{"formula": "amorphous SiO2 surface model (OH coverage = 4.1 nm⁻²)", "case": "band of the antisymmetric C-H stretch of CH3 bonded to N (mixed with the antisymmetric C-H stretch of CH3 bonded to Si; the lower in wavenumber of 2 such; one mode per cell) at the reacting site before the step O-H* + O-SiMe2(NMe2)* → (O)2SiMe2* + HNMe2 (earlier: SiMe2(NMe2)2 binds at O-H and loses NMe2 as HNMe2), slab model with a cell area of 1.5 nm²", "xc": "DFT-PBEsol", "remark": "one small patch, and a learned potential made the glass", "mean length of the stretching bonds [Å]": 1.103}
{"formula": "Si(100)-(2×1):H with one H bonded to each Si of every dimer", "case": "band of the C-C stretch of CH bonded to two C and Ru (mixed with the skeletal bend at Ru bonded to five C and three Si; the lower in wavenumber of 2 such; one mode per cell) at the reacting site after the step Si-H* + RuCp2 → Si-Ru(C5H5)* + CpH, slab model with a cell area of 1.2 nm²", "xc": "DFT-PBEsol", "remark": "the product may have lower forms", "mean length of the stretching bonds [Å]": 1.435}
{"formula": "β-Si3N4(0001) with 6.0 F and 6.0 NH per nm²", "case": "band of the antisymmetric Si-N stretch of NH bonded to two Si (mixed with the bend of NH bonded to two Si; motion of the slab's own bonds; 9 modes per cell), 1.5 nm² cell", "xc": "r2SCAN+rVV10", "mean length of the stretching bonds [Å]": 1.696, "Cartesian force constant between the bond's two atoms (along the bond) [eV/Å²]": 22.2, "share of the named motion in the band [%]": 56}